Q: What does DFT (r2SCAN) give for titanium-site iridium (IrTi) in tetragonal STO (q = -1) (remark: such values missed their lab check, which had only other elements)?
A: The initial-state Sr 3d core-level binding-energy shift relative to the perfect crystal, averaged over 8 atoms 3.4 Å from the defect center is 0.15 eV and the initial-state Ti 2p core-level binding-energy shift relative to the perfect crystal, averaged over 3 atoms 3.9 Å from the defect center is -0.17 eV.